Within r2SCAN meta-GGA, Ba<sub>2</sub>Ag<sub>3</sub>Sn intermetallic (Fmmm) is found to have an Im ε<sub>inter</sub> at ħω = 3 eV of 4.1 and an Im ε<sub>inter</sub> at ħω = 5 eV of 5.2. Ti<sub>3</sub>TaAl<sub>2</sub> intermetallic (P-3m1) was studied in r2SCAN meta-GGA, where its unscreened Drude ħω_p equals 2.98 eV, its minimum Drude plasma frequency over polarization directions equals 2.60 eV, its lowest plasmon excitation energy equals 17.38 eV, its total solar absorptance of an opaque surface equals 45 %, its visible transmittance T<sub>vis</sub> at a film thickness of 10 nm equals 21 % and its spectral width of the indefinite-permittivity range equals 0.00 eV.